First-principles data

| crystal | symmetry | system | theory | remark | result |
|---|---|---|---|---|---|
| TaW₄MoN₆ | P3m1 | neutral V_W (site 4 of 4), relative to the pure elements, supercell of 48 atoms | MACE-MPA-0 (machine-learned potential) | - | formation enthalpy 0.53 eV |
| TiAl | Pmma | Zr substituting for Ti (next to 6 Al and 6 Ti), 1 in 16 | HSE06 | - | ΔE_sub 0.36 eV |
| Y₆CoI₁₀ | P1̄ | - | HSE06 | doubtful | computed maximum bandgap in the neighbourhood of the Fermi energy 0.756 eV |
| Eu2PBr | R-3m | (10-10) surface, 4.9 Å film | HSEsol | - | largest on-site spin moment 6.943 Bohr magnetons |